HSE06 ΔSCF on r2SCAN+rVV10 geometries gives a surface O atom (bonded to 2 Al, and to Al of the adsorbate; 0.2 Å above the adsorbate-free surface's top heavy atom) beside intact adsorbed AlCl3 on bare a-Al2O3 surface (coverage 0.90 per nm²) (remark: its lab check passed, but had no case like this; one small patch, and a learned potential made the glass; partly dissociated, with a bond stretched by over 18%; a bond of the surface opens) a binding energy E_b of the oxygen 1s level with respect to the vacuum level of the surface without adsorbates (calibrated to one measured line) of 537.20 eV and an oxygen 1s core-electron binding energy shift (ΔCEBE) from the same level in the substrate of 0.38 eV.
PBEsol ΔSCF on r2SCAN+rVV10 geometries predicts that a surface O atom (bonded to 3 Hf; 3.8 Å below the adsorbate-free surface's top heavy atom) beside reacted Al(NMe2)3 (turned into C6H19AlN3 (with H from the slab, on Hf and O)) on amorphous HfO2 with 6.7 OH groups/nm² (coverage 0.84 per nm²) (remark: its lab check passed, but had no case like this; one small patch, and a learned potential made the glass; other products may be lower) has a binding energy E_b of the oxygen 1s level with respect to the vacuum level of the surface without adsorbates (calibrated to one measured line) of 534.47 eV and an oxygen 1s core-electron binding energy shift (ΔCEBE) from the same level in the substrate of -0.04 eV.
PBEsol ΔSCF on r2SCAN+rVV10 geometries predicts that an O atom (in a molecule with no bond to the surface; bonded to C and Hf; O-C 1.39 Å, O-Hf 1.93 Å; one of 3 alike) of intact adsorbed Hf(OMe)4 on Ru(0001)-(1×1)-H with H in all fcc hollows (coverage 0.99 per nm²) (remark: its lab check passed, but had no case like this; the hole is probably overscreened in this small cell) has an O 1s BE (vs. E_F, one-point calibration to experiment) of 531.12 eV.
r2SCAN ΔSCF on r2SCAN+rVV10 geometries predicts that an O atom (bonded to C and Ti) of intact adsorbed Ti(OiPr)4 on bare Mo(110) (coverage 0.65 per nm²) (remark: its lab check passed, but had no case like this; the hole is probably overscreened in this small cell; a charge-transfer final state, so the main line may lie higher) has an O 1s BE (vs. E_F, one-point calibration to experiment) of 531.58 eV.